Calculated properties

When V3NbAl2N2 [P3m1] is calculated with DFT (r2SCAN), the volume is 12.1 A^3/atom.
When ordered CaPdSn1.5Ge0.5 [Cm, No. 8] is calculated with PET-OMat-S (machine-learned potential), the volume is 22.7 A^3/atom.